According to HSE06, monoclinic Cd2PbSeTe2 (space group Cm, #8) (-1.5% uniaxial deformation along [010]) has a calculated band gap of 1.78 eV.
At the EAM (force field) level, orthorhombic Mo2NiPt (space group Pmm2, #25) (remark: without LO-TO splitting) shows a highest zone-center phonon frequency of 200 cm⁻¹.
At the PBEsol level, rhombohedral ordered Zr0.75Ti0.25S2 (space group R-3m, #166) shows a formation energy of -1.52 eV per atom.
At the PBEsol+D3(BJ) level, MgPbP2O8 (space group C2/m) (on the lattice of MgSnP2O8) shows a calculated band gap of 1.39 eV.
According to r2SCAN+SOC, orthorhombic ordered In0.75Al0.25P0.5As0.5 (space group Pmm2, #25) (remark: doubtful: it includes the strain energy of another functional's geometry) has a formation energy of -0.44 eV per atom.
According to PBEsol, monoclinic Ga3ScSe4Te2 (space group C2, #5) has a mean distance from Sc to its 6 nearest neighbours of 2.738 Å and a mean distance from Ga to its 6 nearest neighbours of 2.697 Å.
According to LDA, orthorhombic ordered Ta0.25Nb0.75VAl (space group Pmm2, #25) has a calculated band gap of 0.00 eV.
According to PBEsol, monoclinic ordered Sc2Se1.5S0.5Te (space group C2, #5) has a formation energy of -1.58 eV per atom.